According to r²SCAN+D3(BJ), body-centered cubic Ag (remark: doubtful) has a density of states within about 0.4 eV of the Fermi level of 0.255 states/eV per atom.

According to PBE+D3(BJ), the neutral point defect V$_\text{S}$ (site 2 of 3) in NbWS$_3$Te in P3m1 (24-atom supercell) (remark: doubtful) has a density of states within about 0.4 eV of the Fermi level of 0.590 states/eV per atom.

According to PBEsol, LiCoAs in P4/nmm has a density of states within about 0.4 eV of the Fermi level of 0.666 states/eV per atom.

At the LDA level, NbWTe4 in Pmn21 shows a density of states within about 0.4 eV of the Fermi level of 0.372 states/eV per atom.